Simulation summary

## SnZnO3 [Pnma, no. 62]
MACE-MPA-0 (machine-learned potential) results
energy relative to the R32 structure: 19.78 meV/atom

## YAlO3 [R-3c]
DFT-PBE results
remark: doubtful: it includes the strain energy of another functional's geometry
energy relative to the R32 structure: -207.6 meV/atom